crystal & space group & functional & valence spin splitting [meV] & conduction spin splitting [meV] \\
\hline
C7H16N2O4 & P21 & r2SCAN+SOC & 6 & 0.00 \\